Simulation summary

Within HSE06, CsTi5Te8 in C2/m is found to have a largest magnitude of the magnetisation integrated over one Ti-centred atomic sphere of 0.88 Bohr magnetons.